AlH2(CH2CHCH2) adsorbed on Al-terminated NiAl(100); detailed balance with unit sticking on RPBE//rev-vdW-DF2 (remark: the same calculation in rev-vdW-DF2 missed its lab check on binding energies; some starts fell apart, so it may be short-lived); log10 of the desorption rate constant in s⁻¹ (200 °C) -5.3; log10 of the desorption rate constant in s⁻¹ (300 °C) -1.0; log10 of the desorption rate constant in s⁻¹ (400 °C) 1.9